rev-vdW-DF2 gives PH3(ads) on Mo5Si3(110) with Si termination a shortest bond from adsorbate P to surface Mo of 2.37 Å, a shortest bond from adsorbate H to surface Mo of 1.87 Å and a longest P-H bond length within the adsorbate of 1.57 Å.